Within r2SCAN+U, SrCaFeO4 in I4mm, No. 107 is found to have a C11 of 229 GPa, a C12 of 70.4 GPa, a C13 of 91.6 GPa, a C33 of 242 GPa, a C44 of 69.8 GPa and a C66 of 80.1 GPa.

Within r2SCAN+rVV10, SiBCNH3Cl5 in P21/m, No. 11 is found to have a principal component of the electric field gradient at the carbon site of 3.96 ×10²¹ V/m², an asymmetry parameter of the electric field gradient at C of 0.04, a principal component of the electric field gradient at the nitrogen site of -5.25 ×10²¹ V/m², an asymmetry parameter of the electric field gradient at N of 0.82, a size of the N NMR quadrupolar coupling C_Q of 2.59 MHz and a max. NQR freq. (N) of 2.48 MHz.

BaNiAtO6 in C2 was studied in r2SCAN+U, where its conduction-band effective mass equals 3.30 mₑ.

SrCo4O8 in C2/m, No. 12 was studied in HSE, where its calculated band gap E_g equals 2.47 eV.

Cu5Au5Al2 in C2/m, No. 12 was studied in r²SCAN, where its plasma energy equals 6.94 eV, its square root of the mean-square Fermi velocity equals 9.65 ×10⁵ m/s, its ρλ equals 10.1 ×10⁻¹⁶ Ω m², its ħω_p,min equals 6.82 eV, its Drude plasma energy (maximum over directions) equals 7.10 eV and its resistivity × MFP along the best axis equals 9.80 ×10⁻¹⁶ Ω m².

kyawthuite (BiSbO4) was studied in HSE, where its calculated smallest direct gap equals 4.42 eV, its calculated band-gap energy (incl. SOC) equals 4.10 eV and its calculated lowest direct bandgap including spin-orbit interaction equals 4.20 eV.

Within HSE, MgTiRhIn in F-43m, No. 216 is found to have a calculated band gap E_g of 0.81 eV.

Within r²SCAN, ordered Hf0.5Ti2.5N2 in C2/m, No. 12 is found to have a shortest Ti–N bond length of 2.05 Å and a shortest Hf–N bond length of 2.16 Å.

K2ZnPd2O6 in C2/m, No. 12 was studied in r²SCAN, where its energy above hull (E_hull) equals 0.0 meV atom⁻¹, its E_coh equals 3.72 eV per atom and its calculated density equals 5.03 g/cm^3.

Within r²SCAN, PbRu(PO4)2 in C2/m, No. 12 is found to have a ΔE to next VB (same spin) of 0.53 eV.

Ni2Mn3Nb(PO4)6 in P1 was studied in r2SCAN+U, where its magnetic polarization J equals 0.11 T.

NaNiHP2O7 in P-1, No. 2 was studied in r2SCAN+U, where its maximum spin moment within an atomic sphere equals 1.74 μB.